According to DFT (r2SCAN), spinel MnFe2O4 (start: r²SCAN) has a starting DFT (r2SCAN) gap for G0W0 of 0.18 eV.